Calculations on MgTiO3(01-12) on hexagonal CuAlO2(11-20) with r²SCAN+rVV10 yield a W_sep of 1.82 J m⁻², a shortest nearest-neighbor distance across the interface of 1.77 Å and an interface dipole of -0.276 eV.
With r²SCAN+rVV10, we obtain for monoclinic HfO2(11-1) on AgInO2(01-12) a W_sep of 1.55 J m⁻², a shortest nearest-neighbor distance across the interface of 2.16 Å and an interface dipole of 0.602 eV.
Calculations on IrO2(110) on NaI(100) with r²SCAN+rVV10 (remark: this method failed a lab check: work of separation) yield a W_sep of 0.839 J m⁻².
With r²SCAN+rVV10, we obtain for Cu(100) on ScS(100) a W_sep of 1.63 J m⁻², a shortest nearest-neighbor distance across the interface of 2.40 Å and a work function difference (Cu minus ScS) of 1.86 eV.
With r²SCAN+rVV10, we obtain for PtTe(0001) on NaTmS2(0001) (remark: this method failed a lab check: work of separation) a W_sep of 0.400 J m⁻².
Calculations on Ti3AlC2(0001) on SrS(100) with r²SCAN+rVV10 (remark: this method failed a lab check: work of separation) yield a W_sep of 1.10 J m⁻².
Calculations on a W(110) coating on Y2SiO5(001) with r²SCAN+rVV10 (remark: this method failed a lab check: a work of adhesion's change between two substrates) yield a W_sep of 1.46 J m⁻², an adhesion work (no more than twice the surface energy of the metal) of 1.46 J m⁻² and an equilibrium contact angle of 129 deg.
Calculations on Ar(110) on CuGaS2(110) with r²SCAN+rVV10 yield a W_sep of 0.177 J m⁻², a shortest nearest-neighbor distance across the interface of 3.40 Å and an interface dipole of -0.283 eV.
With r²SCAN+rVV10, we obtain for SrF2(111) on GaAs(111)A, lattice match 3 a W_sep of 0.624 J m⁻², a shortest nearest-neighbor distance across the interface of 2.18 Å and an interface dipole of -1.18 eV.
With r²SCAN+rVV10, we obtain for BaS(100) on MgO(100), lattice match 2 a W_sep of 0.455 J m⁻², a shortest nearest-neighbor distance across the interface of 2.90 Å and an interface dipole of -0.0879 eV.
Calculations on Al(100) on monoclinic Al2O3(100) with r²SCAN+rVV10 (remark: this method failed a lab check: work of separation) yield a W_sep of 0.347 J m⁻².
With r²SCAN+rVV10, we obtain for BaAl2O4(0001) on ScAlO3(110) a W_sep of 2.65 J m⁻², a shortest nearest-neighbor distance across the interface of 1.73 Å and an interface dipole of -0.821 eV.
With r²SCAN+rVV10, we obtain for Fm-3m NaI(110) on Cmce BaSiN2(010) a W_sep of 0.432 J m⁻², a shortest nearest-neighbor distance across the interface of 2.50 Å and an interface dipole of 2.05 eV.
Calculations on P21/c TaON(100) on Pca21 HfO2(100) with r²SCAN+rVV10 yield a W_sep of 2.84 J m⁻², a shortest nearest-neighbor distance across the interface of 1.94 Å and an interface dipole of 0.258 eV.
With r²SCAN+rVV10, we obtain for Ni2Ge(100) on rhombohedral Al2O3(11-23) (remark: this method failed a lab check: work of separation) a W_sep of 1.36 J m⁻².
Calculations on SnF3(111) on KPrO2(0001) with r²SCAN+rVV10 yield a W_sep of 1.52 J m⁻², a shortest nearest-neighbor distance across the interface of 2.16 Å and an interface dipole of 3.93 eV.
Calculations on LiZnN(100) on SrZrN2(10-14) with r²SCAN+rVV10 yield a W_sep of 1.93 J m⁻², a shortest nearest-neighbor distance across the interface of 1.95 Å and an interface dipole of 1.81 eV.
Calculations on SrF2(110) on ZnSnAs2(110) with r²SCAN+rVV10 yield a W_sep of 0.654 J m⁻², a shortest nearest-neighbor distance across the interface of 2.16 Å and an interface dipole of -1.95 eV.
Calculations on bcc W(110) on Ba2SnO4(001) with r²SCAN+rVV10 (remark: this method failed a lab check: work of separation) yield a W_sep of 1.08 J m⁻².
With r²SCAN+rVV10, we obtain for Im-3m K(110) on Cmc21 MoP2(111) a W_sep of 1.12 J m⁻², a shortest nearest-neighbor distance across the interface of 3.05 Å and a work function difference (K minus MoP2) of -2.47 eV.
With r²SCAN+rVV10, we obtain for Xe(100) on SrCN2(01-12) a W_sep of 0.158 J m⁻², a shortest nearest-neighbor distance across the interface of 3.57 Å and an interface dipole of -0.120 eV.
With r²SCAN+rVV10, we obtain for Im-3m Na(111) on P63/mmc K3Sb(0001) (remark: this method failed a lab check: work of separation) a W_sep of 0.484 J m⁻².
Calculations on Li3PO4(100) on ScAlN2(100) [wurtzite (11-20)] with r²SCAN+rVV10 yield a W_sep of 1.01 J m⁻², a shortest nearest-neighbor distance across the interface of 1.90 Å and an interface dipole of -1.29 eV.
Calculations on Fe(110) on Ge3N4(10-10) with r²SCAN+rVV10 (remark: this method failed a lab check: work of separation) yield a W_sep of 2.83 J m⁻².
Calculations on Ni2Ge(001) on hexagonal GaN(11-20) with r²SCAN+rVV10 (remark: this method failed a lab check: work of separation) yield a W_sep of 2.17 J m⁻².
Calculations on SrO(100) on ScAlN2(010) [wurtzite (10-10)] with r²SCAN+rVV10 yield a W_sep of 1.14 J m⁻², a shortest nearest-neighbor distance across the interface of 2.15 Å and an interface dipole of -1.66 eV.
Calculations on BaTiF6(11-20) on BaSnF6(11-20) with r²SCAN+rVV10 yield a W_sep of 0.781 J m⁻², a shortest nearest-neighbor distance across the interface of 2.69 Å and an interface dipole of 0.0815 eV.
With r²SCAN+rVV10, we obtain for hexagonal Co(10-10) on MoO3(100) (remark: this method failed a lab check: work of separation) a W_sep of 1.47 J m⁻².
Calculations on BeF2(10-10) on ZnSb2O6(101) with r²SCAN+rVV10 yield a W_sep of 1.69 J m⁻², a shortest nearest-neighbor distance across the interface of 1.56 Å and an interface dipole of 0.527 eV.
Calculations on ZnTe(100) on hexagonal CdS(10-10) with r²SCAN+rVV10 yield a W_sep of 0.428 J m⁻², a shortest nearest-neighbor distance across the interface of 2.31 Å and an interface dipole of -0.392 eV.
Calculations on a Ni(001) coating on YPO4(100) with r²SCAN+rVV10 (remark: this method failed a lab check: a work of adhesion's change between two substrates) yield a W_sep of 0.900 J m⁻², an adhesion work (no more than twice the surface energy of the metal) of 0.898 J m⁻² and an equilibrium contact angle of 134 deg.
Calculations on LiI(100) on TmNiSb(110) with r²SCAN+rVV10 yield a W_sep of 0.946 J m⁻², a shortest nearest-neighbor distance across the interface of 2.60 Å and an interface dipole of -0.989 eV.